Calculated properties

According to HSE12, the (110) surface of beta-Co2P2O7 (15.0 Å thick layer) has an E_vac − E_VBM of 8.2 eV.